{"formula": "(Sc, P) co-doped monoclinic Hf0.5Zr0.5O2 (P21/c) with 3.12% Sc and 3.12% P on the cation sites", "case": "cell and ions relaxed to zero stress, single Hf15Zr15ScPO64 SQS cell", "xc": "HSE06", "remark": "not checked against measurements", "mean optical dielectric constant": 4.32}
{"formula": "Ti-doped tetragonal Hf0.5Zr0.5O2 (P42/nmc) with 12.5% of the cation sites substituted", "case": "cell and ions relaxed to zero stress, single Hf14Zr14Ti4O64 SQS cell", "xc": "PBEsol", "remark": "not checked against measurements; the tetragonal cell is distorted, and is tetragonal only on average", "mean optical dielectric constant": 5.52}
{"formula": "polar orthorhombic (Pca21) ZrO2 with Y on 6.25% of the cation sites and Ta on 6.25% of the cation sites", "case": "stress-free, one quasi-random Zr28Y2Ta2O64 cell", "xc": "r2SCAN+rVV10", "remark": "not checked against measurements", "mean optical dielectric constant": 5.04}
{"formula": "La-doped, O-deficient tetragonal ZrO2 (P42/nmc) with La on 12.5% of cation sites and compensating vacancies on 3.12% of O sites", "case": "cell and ions relaxed to zero stress, single Zr28La4O62 SQS cell", "xc": "r2SCAN", "remark": "not checked against measurements; the tetragonal cell is distorted, and is tetragonal only on average", "mean optical dielectric constant": 4.97}
{"formula": "polar orthorhombic (Pca21) Hf0.5Zr0.5O2 with Yb on 12.5% of the cation sites and compensating vacancies on 3.12% of the O sites", "case": "cell and ions relaxed to zero stress, single Hf14Zr14Yb4O62 SQS cell", "xc": "r2SCAN", "remark": "not checked against measurements", "mean optical dielectric constant": 4.71}
{"formula": "ZrO2 (polar orthorhombic, No. 29) doped with Ga and Nb on 6.25% and 6.25% of the cation sites respectively", "case": "cell and ions relaxed to zero stress, single Zr28Ga2Nb2O64 SQS cell", "xc": "HSE06", "remark": "not checked against measurements", "mean optical dielectric constant": 4.71}
{"formula": "Gd–Ga co-doped polar o-phase Hf0.5Zr0.5O2 (Pca2_1) with Gd on 3.12% and Ga on 3.12% of cation sites, compensated by vacancies on 1.56% of O sites", "case": "cell and ions relaxed to zero stress, single Hf15Zr15GdGaO63 SQS cell", "xc": "r2SCAN", "remark": "not checked against measurements", "mean optical dielectric constant": 4.81}
{"formula": "Hf0.5Zr0.5O2 in the monoclinic P21/c phase, Ta substituting on 3.12% of cation sites and N on 1.56% of anion sites", "case": "cell and ions relaxed to zero stress, single Zr16Hf15TaO63N SQS cell", "xc": "LDA", "remark": "not checked against measurements", "mean optical dielectric constant": 5.23}
{"formula": "tetragonal (P42/nmc) Hf0.5Zr0.5O2 with uncompensated O vacancies on 3.12% of the O sites", "case": "lattice-matched to the polar phase's (111) plane under +2% biaxial strain, own minimum-energy orientation, cation disorder from a single Hf16Zr16O62 SQS", "xc": "PBEsol", "remark": "not checked against measurements; the tetragonal cell is distorted, and is tetragonal only on average; the atoms moved further after the cell was relaxed, which leaves some stress", "mean optical dielectric constant": 5.82}
{"formula": "O-deficient, Cd-doped monoclinic Hf0.5Zr0.5O2 (P21/c), 9.38% of cation sites holding Cd and 4.69% of O sites empty for charge neutrality", "case": "cell and ions relaxed to zero stress, single Zr15Hf14Cd3O61 SQS cell", "xc": "r2SCAN", "remark": "not checked against measurements", "mean optical dielectric constant": 4.61}
{"formula": "tetragonal (P42/nmc) Hf0.5Zr0.5O2 with Sc on 12.5% of the cation sites and compensating vacancies on 3.12% of the O sites", "case": "clamped to the polar phase's (001) plane at -2% biaxial strain, in its own lowest orientation, one quasi-random Hf14Zr14Sc4O62 cell", "xc": "LDA", "remark": "not checked against measurements", "mean optical dielectric constant": 5.34}
{"formula": "tetragonal (P42/nmc) HfO2 with Cr on 6.25% of the cation sites and compensating vacancies on 1.56% of the O sites", "case": "stress-free, one quasi-random Hf30Cr2O63 cell", "xc": "r2SCAN+rVV10", "remark": "not checked against measurements; the tetragonal cell is distorted, and is tetragonal only on average", "mean optical dielectric constant": 4.71}
{"formula": "monoclinic (P21/c) ZrO2 with Zn on 9.38% of the cation sites and compensating vacancies on 4.69% of the O sites", "case": "stress-free, one quasi-random Zr29Zn3O61 cell", "xc": "HSE06", "remark": "not checked against measurements", "mean optical dielectric constant": 4.38}
{"formula": "tetragonal (P42/nmc) ZrO2 doped with Mo on 12.5% of the cation sites and charge-compensating vacancies on 6.25% of the cation sites", "case": "cell and ions relaxed to zero stress, single Zr26Mo4O64 SQS cell", "xc": "r2SCAN", "remark": "not checked against measurements; the tetragonal cell is distorted, and is tetragonal only on average", "mean optical dielectric constant": 5.16}
{"formula": "tetragonal (P42/nmc) HfO2 with Sc on 3.12% of the cation sites and Ta on 3.12% of the cation sites", "case": "stress-free, one quasi-random Hf30ScTaO64 cell", "xc": "HSE06", "remark": "not checked against measurements; the tetragonal cell is distorted, and is tetragonal only on average; the cell is held, and may deform if free", "mean optical dielectric constant": 4.39}
{"formula": "monoclinic (P21/c) ZrO2 with V on 12.5% of the cation sites and compensating vacancies on 3.12% of the cation sites", "case": "stress-free, one quasi-random Zr27V4O64 cell", "xc": "PBEsol", "remark": "not checked against measurements", "mean optical dielectric constant": 5.55}
{"formula": "tetragonal (P42/nmc) HfO2 with C on 3.12% of the cation sites", "case": "stress-free, one quasi-random Hf31CO64 cell", "xc": "LDA", "remark": "not checked against measurements; the tetragonal cell is distorted, and is tetragonal only on average", "mean optical dielectric constant": 5.08}
{"formula": "polar orthorhombic (Pca21) ZrO2 with Gd on 12.5% of the cation sites and Ta on 12.5% of the cation sites", "case": "stress-free, one quasi-random Zr24Gd4Ta4O64 cell", "xc": "LDA", "remark": "not checked against measurements", "mean optical dielectric constant": 5.50}
{"formula": "La-doped, O-deficient tetragonal Hf0.5Zr0.5O2 (P42/nmc) with La on 12.5% of cation sites and compensating vacancies on 3.12% of O sites", "case": "lattice-matched to the polar phase's (001) plane under +2% biaxial strain, own minimum-energy orientation, cation disorder from a single Hf14Zr14La4O62 SQS", "xc": "r2SCAN", "remark": "not checked against measurements; the tetragonal cell is distorted, and is tetragonal only on average", "mean optical dielectric constant": 4.75}
{"formula": "O-deficient, Al-doped monoclinic ZrO2 (P21/c), 6.25% of cation sites holding Al and 1.56% of O sites empty for charge neutrality", "case": "cell and ions relaxed to zero stress, single Zr30Al2O63 SQS cell", "xc": "LDA", "remark": "not checked against measurements", "mean optical dielectric constant": 5.16}
{"formula": "Ca-doped, O-deficient tetragonal HfO2 (P42/nmc) with Ca on 3.12% of cation sites and compensating vacancies on 1.56% of O sites", "case": "lattice-matched to the polar phase's (001) plane under -1% biaxial strain, own minimum-energy orientation, cation disorder from a single Hf31CaO63 SQS", "xc": "r2SCAN+rVV10", "remark": "not checked against measurements", "mean optical dielectric constant": 4.71}
{"formula": "monoclinic (P21/c) ZrO2 with Y on 6.25% of the cation sites, Gd on 6.25% of the cation sites and compensating vacancies on 3.12% of the O sites", "case": "stress-free, one quasi-random Zr28Y2Gd2O62 cell", "xc": "PBEsol", "remark": "not checked against measurements", "mean optical dielectric constant": 5.12}
{"formula": "tetragonal (P42/nmc) HfO2 with Zr on 75% of the cation sites, the dopants occupying adjacent cation planes in turn, normal to the c axis of the polar phase", "case": "relaxed lattice, Zr24Hf8O64 simulation cell", "xc": "LDA", "remark": "not checked against measurements", "mean optical dielectric constant": 5.50}
{"formula": "polar orthorhombic (Pca21) Hf0.5Zr0.5O2 with Gd on 12.5% of the cation sites and Nb on 12.5% of the cation sites", "case": "stress-free, one quasi-random Hf12Zr12Gd4Nb4O64 cell", "xc": "LDA", "remark": "not checked against measurements", "mean optical dielectric constant": 5.50}